When VN in Fm-3m (pure shear stress on the (110) plane in the [1-10] direction) is calculated with r²SCAN (remark: in r2SCAN the structure is unstable, or nearly so, even before it's strained; run without spin, though a magnetic state lies lower at the highest stress), the τ<sub>true</sub>(γ = 1.4%) is 3.31 GPa, the τ<sub>true</sub>(γ = 3.5%) is 8.30 GPa, the τ<sub>true</sub>(γ = 7%) is 15.9 GPa, the τ<sub>true</sub>(γ = 10.5%) is 22.1 GPa, the τ<sub>true</sub>(γ = 14%) is 26.3 GPa and the τ<sub>true</sub>(γ = 17.5%) is 28.9 GPa.
When TiO<sub>2</sub> in I4<sub>1</sub>/amd (anatase, [100] shear on (010) under otherwise stress-free conditions) is calculated with r²SCAN (remark: past the first instability in r2SCAN), the τ<sub>true</sub>(γ = 17.5%) is 11.5 GPa, the τ<sub>true</sub>(γ = 21%) is 13.7 GPa, the τ<sub>true</sub>(γ = 24.5%) is 15.7 GPa, the τ<sub>true</sub>(γ = 28%) is 17.6 GPa, the τ<sub>true</sub>(γ = 31.5%) is 19.1 GPa and the τ<sub>true</sub>(γ = 35%) is 20.3 GPa.
When CdSe in P6<sub>3</sub>mc (B4 structure, fully relaxed (pure) shear in the (0001)[1-100] system) is calculated with RPBE, the τ<sub>true</sub>(γ = 1.4%) is 0.18 GPa, the τ<sub>true</sub>(γ = 3.5%) is 0.44 GPa, the τ<sub>true</sub>(γ = 7%) is 0.87 GPa, the τ<sub>true</sub>(γ = 10.5%) is 1.27 GPa, the τ<sub>true</sub>(γ = 14%) is 1.64 GPa and the τ<sub>true</sub>(γ = 17.5%) is 1.96 GPa.
We ran r²SCAN on BeSe in F-43m (pure shear stress on the (111) plane in the [1-10] direction) and found that its τ<sub>true</sub>(γ = 1.4%) is 0.66 GPa, its τ<sub>true</sub>(γ = 3.5%) is 1.65 GPa, its τ<sub>true</sub>(γ = 7%) is 3.23 GPa, its τ<sub>true</sub>(γ = 10.5%) is 4.69 GPa, its τ<sub>true</sub>(γ = 14%) is 6.01 GPa and its τ<sub>true</sub>(γ = 17.5%) is 7.16 GPa.